Simulation summary

The Ca_Al–F_O center in sapphire (Al2O3) (charge -1, spin 1/2, about C1 symmetry, nucleus: O with 4 Al at 1.86 to 1.98 Å, 1.91 Å from the atom with the most spin) was studied in DD-PBE0 on HSE06 geometries (remark: this charge is never the stable one), where its Fermi contact hyperfine coupling a_iso of ¹⁷O equals -54.8 MHz, its ¹⁷O dipolar hyperfine coupling T (A∥ = a_iso + 2T) equals -3.45 MHz, its CQ(¹⁷O) equals 2.33 MHz and its net spin within the atom's Voronoi cell equals 0.029 electrons.

Within HSE06, the Sc_Hf–Ta_Hf center in monoclinic HfO2 (charge -1, spin 1/2, about C1 symmetry, nucleus: O with 1 Ta at 2.02 Å and 2 Hf at 2.07 to 2.12 Å, 2.02 Å from the atom with the most spin) is found to have a Fermi contact hyperfine coupling a_iso of ¹⁷O of 4.01 MHz, a ¹⁷O dipolar hyperfine coupling T (A∥ = a_iso + 2T) of -3.33 MHz, a net spin within the atom's Voronoi cell of 0.035 electrons, a PAW-sphere s spin population of the atom of -0.001 electrons and a p-orbital spin population in the atom's PAW sphere of 0.002 electrons.

The C_O–Hf_Zr center in monoclinic ZrO2 (P21/c, No. 14) (charge -1, spin 1/2, on the O site with 4 Zr at a mean 2.21 Å, about C1 symmetry, nucleus: O with 2 Zr at 2.05 to 2.06 Å and 1 Hf at 2.16 Å, 2.95 Å from the atom with the most spin) was studied in PBEsol on HSE06 geometries (remark: this charge is never the stable one), where its Fermi contact hyperfine coupling a_iso of ¹⁷O equals -5.41 MHz, its ¹⁷O dipolar hyperfine coupling T (A∥ = a_iso + 2T) equals -3.73 MHz, its CQ(¹⁷O) equals -0.52 MHz and its net spin within the atom's Voronoi cell equals 0.025 electrons.